Computed values

| Formula | Space group | System | Theory | Adsorption energy of H2O at a cation site [eV] | Adsorption energy of NH3 at a cation site [eV] | Cation-site adsorption energy of H2O relative to that of NH3 [eV] |
|---|---|---|---|---|---|---|
| monoclinic WO3 | P21/c | (001) surface, on: cation | r²SCAN+U | -0.99 | -1.29 | 0.30 |